transition-state theory on HSE06-D3(BJ)//r²SCAN+rVV10 (no better than guessing on published processes) predicts that the initial uptake of bis(ethylcyclopentadienyl)ruthenium after the inhibitor acetic acid (100 Pa; a layer with a one-molecule gap in each cell wherever it stays, which leaves SiOCH with none) on wurtzite CoO(0001) with 5.7 bridging OH per nm² (a model of cobalt's native oxide) versus methylated amorphous SiO2 (a model of SiOCH), with 2.8 Si-CH3 and 1.4 OH per nm² (precursor at 10 Pa) (remark: r2SCAN+rVV10 missed its lab check on sticking probabilities; first steps on ideal surfaces, not a film's selectivity; one patch of a glass that a learned potential made; the slab may have a lower form; this approach missed its lab check on selectivity; uptake on SiOCH may be too high; uptake on oxidised Co may be too low) has a log10 of the uptake rate on oxidised Co over that on SiOCH (250 °C) of -2.3 and a log10 of the uptake rate on oxidised Co over that on SiOCH (350 °C) of -2.0.